{"compound": "Li3WO5H", "space_group": "Cc, No. 9", "system": "(13-1) slab", "method": "r²SCAN", "γ_surf [J m⁻²]": 0.7}
{"compound": "GeO2", "space_group": "Fd-3m, No. 227", "system": "(311) slab", "method": "r²SCAN", "γ_surf [J m⁻²]": 1.1}
{"compound": "Re2MoTi", "space_group": "Fm-3m, No. 225", "method": "r²SCAN", "volume [A^3/atom]": 15}
{"compound": "Y2CaTe4", "space_group": "P2/m, No. 10", "method": "r2SCAN+rVV10", "remark": "the crystal is unstable", "energy required to release Te as the elemental solid [eV per Te atom]": 1.48}
{"compound": "Cu2Y2O5", "space_group": "I4_1/amd, No. 141", "method": "r²SCAN", "incompressibility [GPa]": 146}
{"compound": "Li3C2I", "space_group": "Cm", "method": "r²SCAN", "crystal density [g/cm3]": 2.48, "cohesive energy [eV/atom]": 3.99}
{"compound": "IrCoMn2Si2", "space_group": "Pmn2_1, No. 31", "method": "r²SCAN", "formation energy from the elements [eV/atom]": -0.6}
{"compound": "Cr2CdSeS3", "space_group": "Imm2, No. 44", "method": "HSE06", "formation energy from the elements [eV/atom]": -1.0}
{"compound": "ReN2", "space_group": "P21/c", "method": "PBEsol", "incompressibility [GPa]": 412}
{"compound": "Tl3Mn4As4", "space_group": "I4/mmm, No. 139", "system": "(001) slab", "method": "r²SCAN", "work function [eV]": 3.5}
{"compound": "AlRu34O2", "space_group": "P3m1, No. 156", "method": "r²SCAN", "net magnetic moment μ [μB per atom]": 0.0}
{"compound": "Pd5Se", "space_group": "C2/m, No. 12", "system": "(10-1) slab", "method": "r²SCAN", "γ_surf [J m⁻²]": 1.0}
{"compound": "PtSmGeBr7", "space_group": "C2/m, No. 12", "method": "r2SCAN+rVV10", "crystal density [g/cm3]": 5.68, "E_compound − E_competing phases [meV atom⁻¹]": 46}
{"compound": "Ba2Hg6Sc3CrOs4O24", "space_group": "R-3", "method": "r2SCAN+rVV10", "net magnetic moment μ [μB per atom]": 0.1}
{"compound": "Hf3O4H4", "space_group": "P2_1/m, No. 11", "method": "r²SCAN", "net magnetic moment μ [μB per atom]": 0.0}
{"compound": "Cr2Al3Cu5O10", "space_group": "C2/m, No. 12", "method": "r2SCAN+U", "largest site-resolved magnetic moment [μB]": 2.41, "saturation magnetic polarisation Js [T]": 0.00, "energy of the lowest non-ferromagnetic order relative to the ferromagnetic state [meV per magnetic atom]": -30}
{"compound": "InIrO", "space_group": "P-1", "method": "r²SCAN", "crystal density [g/cm3]": 12.30, "E_compound − E_competing phases [meV atom⁻¹]": 111, "cohesive energy [eV/atom]": 5.08, "N(EF) [per eV per atom]": 0.32}
{"compound": "TiSrTeO5", "space_group": "C2/c, No. 15", "method": "r²SCAN", "crystal density [g/cm3]": 4.87, "cohesive energy [eV/atom]": 5.24}
{"compound": "NiScAs", "space_group": "P-62m, No. 189", "method": "r2SCAN+rVV10", "crystal density [g/cm3]": 6.58, "E_compound − E_competing phases [meV atom⁻¹]": 39, "cohesive energy [eV/atom]": 5.13, "N(EF) [per eV per atom]": 0.29}
{"compound": "ordered MgSn0.6Ge0.4P2", "space_group": "Pna2_1, No. 33", "method": "r²SCAN", "formation energy from the elements [eV/atom]": -0.4}
{"compound": "Ni6Co2YLaB2", "space_group": "P6/mmm, No. 191", "method": "PBEsol", "volume [A^3/atom]": 12}
{"compound": "AlYCa3Sb4", "space_group": "Pnma, No. 62", "system": "spin-paired calculation", "method": "r²SCAN", "volume [A^3/atom]": 30}
{"compound": "InAg2SbO6", "space_group": "Ibca, No. 73", "method": "r2SCAN+rVV10", "net magnetic moment μ [μB per atom]": 0.0}
{"compound": "Au3V2P3", "space_group": "R-3m, No. 166", "method": "r2SCAN+rVV10", "theoretical band gap [eV]": 0.0}
{"compound": "PtScAs", "space_group": "F-43m, No. 216", "system": "(110) slab", "method": "r²SCAN", "work function [eV]": 3.8}
{"compound": "BCN", "space_group": "Cm, No. 8", "method": "r2SCAN+rVV10", "formation energy from the elements [eV/atom]": -0.9}
{"compound": "HfLaCaB3N6", "space_group": "P-1, No. 2", "method": "r2SCAN+rVV10", "net magnetic moment μ [μB per atom]": 0.0}
{"compound": "SnZnP2", "space_group": "P-42c, No. 112", "experiment": "SnZnP2 (chalcopyrite, I-42d): bulk modulus = 69.4 GPa (298 K)", "method": "r²SCAN", "incompressibility [GPa]": 74}
{"compound": "CuB2O4", "space_group": "I-42d, No. 122", "method": "r2SCAN+U+rVV10", "incompressibility [GPa]": 194}
{"compound": "SnCaN2", "space_group": "Fdd2, No. 43", "method": "r2SCAN+rVV10", "volume [A^3/atom]": 15}
{"compound": "PbTiO2", "space_group": "Cmcm", "method": "r2SCAN+U+rVV10", "formation energy from the elements [eV/atom]": -2.4}
{"compound": "rock-salt MnO", "space_group": "Fm-3m, No. 225", "experiment": "shear modulus = 68.9 GPa (rock salt, single crystal, 303 K, Hill average from single-crystal constants, resonance), Young's modulus = 173 GPa (cubic, polycrystal, 293 K, isotropic average from single-crystal data)", "method": "r²SCAN", "shear modulus [GPa]": 62, "elastic modulus [GPa]": 165}